Calculated properties

crystal & case & functional & remark & result \\
\hline
CH3CH* + O* → CH2CH* + OH* on Mo(110) & - & harmonic transition-state theory on RPBE//rev-vdW-DF2 & - & base-10 logarithm of the per-site forward rate constant in s⁻¹ at 200 °C and unit coverages -0.7; base-10 logarithm of the per-site forward rate constant in s⁻¹ at 300 °C and unit coverages 1.7; base-10 logarithm of the per-site forward rate constant in s⁻¹ at 400 °C and unit coverages 3.3; log10(k_rev/s⁻¹) at 300 °C, per site at unit coverages 6.3 \\
the reaction CHCHC* → CHC* + CH* on Rh(111) & - & harmonic transition-state theory on optB88-vdW//rev-vdW-DF2 & the same calculation in rev-vdW-DF2 missed its lab check on barriers & log10 k_fwd (s⁻¹) at 200 °C 1.7; log10 k_fwd (s⁻¹) at 300 °C 3.8; log10 k_fwd (s⁻¹) at 400 °C 5.2; log10(k_rev/s⁻¹) at 300 °C, per site at unit coverages 2.7 \\
decomposition of chemisorbed or physisorbed SiCl3CH3 to surface-bound SiCl2CH3 and Cl on Co/Si-terminated CoSi(100) & - & harmonic transition-state theory on rev-vdW-DF2 & this method missed its lab check on barriers; an adsorbed state has a lower form, perhaps behind a barrier; DFT didn't follow the whole path & log10 k_fwd (s⁻¹) at 200 °C 9.3; log10 k_fwd (s⁻¹) at 300 °C 9.8; log10 k_fwd (s⁻¹) at 400 °C 10.2 \\
bond-breaking step (CH3)3CNH2* → CH3C(CH2)(CH3)NH2* + H* on fluorine-precovered iridium (111), 11.6 F nm⁻² & slab cell with a surface area of 1.03 nm² & harmonic transition-state theory on optB88-vdW//rev-vdW-DF2 & the same calculation in rev-vdW-DF2 missed its lab check on clean surfaces' barriers; may be too fast, as any rise to the separated fragments isn't counted & log10 k_fwd (s⁻¹) at 200 °C 7.7; log10 k_fwd (s⁻¹) at 300 °C 8.6; log10 k_fwd (s⁻¹) at 400 °C 9.2 \\
Pt(CH3)(CO)2* → Pt(CO)2* + CH3* on Si-terminated PtSi(011) (b < a < c) & - & harmonic transition-state theory on optB88-vdW//rev-vdW-DF2 & the same calculation in rev-vdW-DF2 missed its lab check on barriers & log10 k_fwd (s⁻¹) at 200 °C 11.3; log10 k_fwd (s⁻¹) at 300 °C 11.6; log10 k_fwd (s⁻¹) at 400 °C 11.8; log10(k_rev/s⁻¹) at 300 °C, per site at unit coverages -2.7 \\
reaction Al(dmap)(CH3)2* → Al(dmap)(CH3)* + CH3* on Cu(111) & dmap: 1-dimethylamino-2-propoxide & harmonic transition-state theory on r2SCAN+rVV10//rev-vdW-DF2 & the same calculation in rev-vdW-DF2 missed its lab check on barriers & log10 k_fwd (s⁻¹) at 200 °C 7.9; log10 k_fwd (s⁻¹) at 300 °C 8.6; log10 k_fwd (s⁻¹) at 400 °C 9.1; log10(k_rev/s⁻¹) at 300 °C, per site at unit coverages 7.6; log10 of the reactive sticking coefficient at 300 °C 0.0 \\
Ru–TMM bond scission on Ru(10-15) (Ru(TMM)(CO)* → Ru(CO)* + TMM*) & tmm: trimethylenemethane & harmonic transition-state theory on RPBE//rev-vdW-DF2 & - & log10 k_fwd (s⁻¹) at 200 °C 6.4; log10 k_fwd (s⁻¹) at 300 °C 7.7; log10 k_fwd (s⁻¹) at 400 °C 8.6; log10(k_rev/s⁻¹) at 300 °C, per site at unit coverages 7.4 \\
decomposition of CH3CH2CH3* into CH3CH2CH2* and H* over Si/Ti-terminated TiSi2(131) in the C54 phase (lattice constants ordered a < b < c) & - & harmonic transition-state theory on rev-vdW-DF2 & this method missed its lab check on barriers; the barrier may be too low, as DFT didn't follow the whole path & log10 k_fwd (s⁻¹) at 200 °C 4.3; log10 k_fwd (s⁻¹) at 300 °C 5.6; log10 k_fwd (s⁻¹) at 400 °C 6.5; log10(k_rev/s⁻¹) at 300 °C, per site at unit coverages 8.1; log10 of the reactive sticking coefficient at 300 °C -4.5 \\